- ScGa₂Al₂N₅ [R3m]: GGA-PBEsol conduction-band effective mass 0.24 m_0
- MgZnO₂ [Pmn2₁], +2% equibiaxial strain in (001), other strain components zero: GGA-PBEsol conduction-band effective mass 0.26 m_0
- Ge₂Sc₂Te₅ [P3̄m1]: optB88-vdW conduction-band effective mass 0.53 m_0
- Sc3InN4 [Cmmm], +1% uniaxial strain along [001]: LDA conduction-band effective mass 0.29 m_0
- Na6O2BrI [P4/mmm]: PBE+D4 conduction-band effective mass 0.29 m_0
- Ba₂TiSnO₆ [Amm2], +0.8% strain applied along the [100] axis: optB88-vdW conduction-band effective mass 0.39 m_0
- MgCdZn₂O₄ [Amm2], -1.6% strain applied along the [010] axis: r²SCAN conduction-band effective mass 0.23 m_0
- GeSi₂O₆ [C222]: GGA-PBEsol conduction-band effective mass 0.54 m_0
- BiCl₃ (bismuth chloride), free-standing 2D crystal: revPBE conduction-band effective mass 0.83 m_0
- Na₂GaAlO₄ [P3̄m1]: GGA-PBEsol conduction-band effective mass 0.29 m_0
- MgSnSi₂O₇ [C2]: LDA conduction-band effective mass 0.45 m_0
- C [Fd-3m], at 4 GPa: GGA-PBEsol conduction-band effective mass 0.39 m_0; vs experimental value: C (diamond, Fd-3m) at ambient pressure: electron mass 0.386 m_e (single crystal, conductivity, time-resolved cyclotron resonance)
- Sr₂AlNbO₆ (strontium aluminum niobate) [P4/mmm]: rSCAN conduction-band effective mass 0.42 m_0
- AgBiSeTe [R3m]: PBE+D3(BJ) conduction-band effective mass 0.33 m_0
- ZrSi₅N₈ [R3̄m]: LDA conduction-band effective mass 0.47 m_0
- Na₂BiSbO₆ [R3]: PBE+D3(BJ) conduction-band effective mass 0.42 m_0
- Zr₃Si₅C₈ [P4̄], biaxially strained by +1% in the (100) plane: GGA-PBE conduction-band effective mass 0.47 m_0
- SnGeO3 [C2/m], -0.75% biaxial strain in the (001) plane: r2SCAN+rVV10 (remark: doubtful) conduction-band effective mass 0.32 m_0
- SbTaCl8 [P2]: PBE+D3(BJ) conduction-band effective mass 2.26 m_0
- Li₂Si₂O₅ (lithium disilicate) [Ccc2]: GGA-PBE conduction-band effective mass 0.57 m_0
- HfGeO₄ (hafnium germanate) [P2₁/c]: GGA-PBE conduction-band effective mass 0.41 m_0
- ScAlO3 [Cm], -0.8% uniaxial strain along [100]: LDA (remark: doubtful: the differences between the cells may be largely numerical noise or rounding) conduction-band effective mass 1.59 m_0
- Cu2MnHfS4 [I-42m]: GGA-PBEsol (remark: not the ground state) conduction-band effective mass 1.60 m_0
- LiAlTi2O6 [Pmm2], at 6 GPa: LDA (remark: doubtful) conduction-band effective mass 3.81 m_0
- Li₃PS₄ (lithium thiophosphate) [I4̄2m], biaxially strained by -0.75% in the (110) plane: PBE+D3(BJ) (remark: doubtful) conduction-band effective mass 1.14 m_0
- HfZr₃S₈ [Amm2]: GGA-PBEsol conduction-band effective mass 0.16 m_0
- Ge₂CO₂ [I4̄m2]: PBE+D3(BJ) conduction-band effective mass 0.28 m_0
- tetragonal calcium chloride: GGA-PBE (remark: doubtful: the result may have an error that comes from the set-up or the analysis) conduction-band effective mass 0.64 m_0
- HfTi₃O₈ [Cm], biaxially strained by -1.5% in the (001) plane: GGA-PBE conduction-band effective mass 1.10 m_0
- Cs₂Sn₂Cl₃Br₃ [P4mm]: r²SCAN conduction-band effective mass 0.42 m_0
- TaVO5 [Pm]: PBEsol+U (remark: doubtful) conduction-band effective mass 0.64 m_0
- hexagonal Gd2O3 [P-3m1]: r²SCAN (remark: doubtful) conduction-band effective mass 0.74 m_0